[r²SCAN+rVV10] Na2UPu2Se6 (#12): shortest U–Se bond length = 2.84 Å, shortest Pu–Se bond length = 2.90 Å, shortest Na–Se bond length = 3.01 Å
[r²SCAN] Cs2RbAmF6 (#166): shortest Am–F bond length = 2.27 Å, shortest Rb–F bond length = 2.71 Å, shortest Cs–F bond length = 3.06 Å
[r²SCAN] Y6In5Ga (Cmmm): shortest Y–Ga bond length = 3.16 Å, shortest Y–In bond length = 3.18 Å
[r²SCAN+rVV10] Rb3Mg2PuCl9 (P-3m1): shortest Mg–Cl bond length = 2.46 Å, shortest Pu–Cl bond length = 2.77 Å, shortest Rb–Cl bond length = 3.58 Å
[r²SCAN+U] Sr2MnPtO6 (#87): shortest Mn–O bond length = 1.91 Å, shortest Pt–O bond length = 2.00 Å, shortest Sr–O bond length = 2.53 Å
[r²SCAN] Ti3CrGa2C2 (P3m1): shortest Cr–C bond length = 2.03 Å, shortest Ti–C bond length = 2.09 Å, shortest Cr–Ga bond length = 2.70 Å, shortest Ti–Ga bond length = 2.80 Å
[r²SCAN] CaMgAgSn2 (#119): nearest-neighbour Sn–Sn distance = 2.77 Å, shortest Ag–Sn bond length = 2.83 Å, shortest Mg–Sn bond length = 2.83 Å, shortest Ca–Sn bond length = 3.49 Å
[r²SCAN] Nb3Au2N (#213): shortest Nb–N bond length = 2.22 Å, nearest-neighbour Au–Au distance = 2.66 Å